Simulation summary

At the PBEsol level, LaScGe(1 0 0) (I4/mmm) (8.6 Å film) shows a density of states within about 0.2 eV of the Fermi energy of 1.511 states/eV per atom.

At the PBE level, MgHg2 (C2/m) shows a density of states within about 0.2 eV of the Fermi energy of 0.296 states/eV per atom.

At the PBE+D3(BJ) level, the (100) surface of CuSn4AuBi4 (C2) (9.9 Å film) shows a density of states within about 0.2 eV of the Fermi energy of 0.384 states/eV per atom.

According to RPBE, NbWO4(1 0 0) (I-4m2) (4.0 Å film) has a density of states within about 0.2 eV of the Fermi energy of 0.443 states/eV per atom.

According to r²SCAN, face-centered cubic Ba(1 1 1) (3.6 Å film) has a density of states within about 0.2 eV of the Fermi energy of 4.675 states/eV per atom.

According to PBE, NiSnAs2(11-20) (R3m) (8.0 Å film) has a density of states within about 0.2 eV of the Fermi energy of 0.556 states/eV per atom.

According to PBE, Au3CuSn4(1 0 0) (C2/m) (11.0 Å film) has a density of states within about 0.2 eV of the Fermi energy of 0.516 states/eV per atom.

According to LDA (VWN), HfTe2 (P-3m1) has a density of states within about 0.2 eV of the Fermi energy of 0.309 states/eV per atom and a ⟨vF⟩ of 5.172 10⁵ m/s.

At the PBE+D3(BJ) level, Ge2SiC(11-20) (R3m) (7.1 Å film) shows a density of states within about 0.2 eV of the Fermi energy of 0.226 states/eV per atom.

According to PBEsol, rutile VO2(0 0 1) (P4_2/mnm) (4.2 Å film) has a density of states within about 0.2 eV of the Fermi energy of 0.363 states/eV per atom, a spin polarization near the Fermi level of 97.68 % and a maximum local spin moment of 0.577 Bohr magnetons.

At the rVV10 level, ordered RuGe0.5Si0.5(1 1 0) (P4/mmm) (8.3 Å film) shows a density of states within about 0.2 eV of the Fermi energy of 0.459 states/eV per atom.

At the PBE level, ZrGe(1 0 0) (Pnma) (7.0 Å film) shows a density of states within about 0.2 eV of the Fermi energy of 0.519 states/eV per atom.

According to rSCAN, Au(1 1 1) (Fm-3m) (9.3 Å film) has a density of states within about 0.2 eV of the Fermi energy of 0.286 states/eV per atom.

According to PBE, the (001) surface of rock-salt InN (Fm-3m) (11.6 Å film) (remark: doubtful) has a density of states within about 0.2 eV of the Fermi energy of 0.062 states/eV per atom.

At the PBE level, rock-salt TaC(0 0 1) (Fm-3m) (11.2 Å film) shows a density of states within about 0.2 eV of the Fermi energy of 0.333 states/eV per atom.

At the LDA level, ZrTi5N6(0 1 0) (C2/m) (13.7 Å film) shows a density of states within about 0.2 eV of the Fermi energy of 0.426 states/eV per atom.

According to LDA, a sheet of NbWSe4 (Cm) (1 layer) has a density of states within about 0.2 eV of the Fermi energy of 0.536 states/eV per atom.

According to rev-vdW-DF2, AgIn(1 0 0) (C2/m) (14.4 Å film) (remark: doubtful) has a density of states within about 0.2 eV of the Fermi energy of 0.336 states/eV per atom.

According to WC, BaNa9 (P-6m2) has a density of states within about 0.2 eV of the Fermi energy of 0.582 states/eV per atom.

At the r²SCAN level, a film, in (010) orientation, of TiSi (about 7 Å thick, with Al for the outermost Si) shows a density of states within about 0.2 eV of the Fermi energy of 0.808 states/eV per atom.

According to WC, the (111) surface of L12 Ni3Pd (Pm-3m) (8.4 Å film) has a density of states within about 0.2 eV of the Fermi energy of 1.856 states/eV per atom, a spin polarization near the Fermi level of -83.23 % and a maximum local spin moment of 0.753 Bohr magnetons.

At the PBEsol level, MgGePAs (R3m) shows a density of states within about 0.2 eV of the Fermi energy of 0.354 states/eV per atom and a ⟨vF⟩ of 3.324 10⁵ m/s.

According to PBE, the (101) surface of La2Cu2In (P4/mbm) (5.3 Å film) has a density of states within about 0.2 eV of the Fermi energy of 0.901 states/eV per atom.

At the r2SCAN+rVV10 level, Cr (Im-3m) shows a density of states within about 0.2 eV of the Fermi energy of 0.609 states/eV per atom and a ⟨vF⟩ of 5.687 10⁵ m/s.

According to PBEsol+SOC, the (11-20) surface of SrAlGe (P-6m2) (10.7 Å film) has a density of states within about 0.2 eV of the Fermi energy of 0.437 states/eV per atom.

According to PBEsol, the (10-11) surface of mitrofanovite Pt3Te4 (R-3m) (10.3 Å film) has a density of states within about 0.2 eV of the Fermi energy of 0.523 states/eV per atom.

At the PBE level, the (111) surface of L12 AuCu3 (Pm-3m) (6.5 Å film) (remark: doubtful: the k-mesh, or the interpolation on it, may be too coarse) shows a density of states within about 0.2 eV of the Fermi energy of 0.508 states/eV per atom.

According to SCAN, a film, in (001) orientation, of TiSi2 (about 8 Å thick) has a density of states within about 0.2 eV of the Fermi energy of 0.694 states/eV per atom.

According to PBEsol, cubic TiC(0 0 1) (17.2 Å film) has a density of states within about 0.2 eV of the Fermi energy of 0.141 states/eV per atom.

At the PBEsol level, TaW2C3(11-20) (P-6m2) (5.9 Å film) shows a density of states within about 0.2 eV of the Fermi energy of 0.584 states/eV per atom.

At the PBE level, NbW(0 0 1) (Cmme) (9.2 Å film) shows a density of states within about 0.2 eV of the Fermi energy of 0.725 states/eV per atom.

According to r²SCAN, PtCu4(10-11) (R-3m) (9.1 Å film) (remark: doubtful: the k-mesh, or the interpolation on it, may be too coarse) has a density of states within about 0.2 eV of the Fermi energy of 0.369 states/eV per atom.